1. nitrided SiO₂ layer on (001)-oriented Si, Si dangling bond (backed by three Si) with added OH (charge 0; 0.1 Å into the Si from the interface; nearest its centre are O at 0.4 Å, H at 1.1 Å and Si at 1.3 Å) in a stack: PBEsol on HSE06 geometries (remark: atoms' shifts narrowly missed their lab check; one small model of the interface) initial-state Si 2p binding-energy shift caused by the defect (one atom 4.1 Å from the defect's centre) 0.18 eV, initial-state O 1s binding-energy shift caused by the defect (one atom 4.2 Å from the defect's centre) 0.10 eV, initial-state O 1s binding-energy shift caused by the defect (one atom 4.6 Å from the defect's centre) 0.09 eV, initial-state Si 2p binding-energy shift caused by the defect (mean over 2 atoms 4.7 Å from the defect's centre, the lower in value of 2 sorts there) -0.03 eV, initial-state Si 2p binding-energy shift caused by the defect (one atom 4.7 Å from the defect's centre, the higher in value of 2 sorts there) 0.04 eV